Simulation summary

When zavaritskite (BiOF) (space group P4/nmm) is calculated with r2SCAN meta-GGA, the electronic permittivity by r2SCAN is 4.59.
When CaWO4 (space group I4_1/a) is calculated with r2SCAN meta-GGA, the electronic permittivity by r2SCAN is 3.61. Experiment gives it an electronic permittivity of 3.75 (scheelite, along c).